{"compound": "cubic MgZrPdZn(110)", "space_group": "No. 216", "system": "13.7 Å slab", "method": "DFT-HSE06", "work function [eV]": 3.89}
{"compound": "orthorhombic InAl5P6", "space_group": "No. 21", "system": "neutral vacancy on the P sublattice (next to 4 Al), 24-atom simulation cell, with respect to the elemental phases", "method": "WC", "remark": "doubtful: it includes the strain energy of another functional's geometry", "energy of formation [eV]": 4.09}
{"compound": "monoclinic Ir2Co4Pt", "space_group": "No. 5", "method": "DFT-PBEsol", "remark": "doubtful: it relaxed to a cell whose proportions differ from the given one's by over 8%", "electronic density of states near the Fermi level (within about 0.4 eV) [states/eV per atom]": 1.366, "spin polarization near the Fermi level [%]": -12.93, "highest spin moment of any atom [Bohr magnetons]": 1.577}
{"compound": "monoclinic MgLa2Y", "space_group": "No. 12", "system": "Cd substitutional on Mg, on 1 of 8 sublattice sites", "method": "DFT-HSE06", "electronic density of states near the Fermi level (within about 0.4 eV) [states/eV per atom]": 1.012}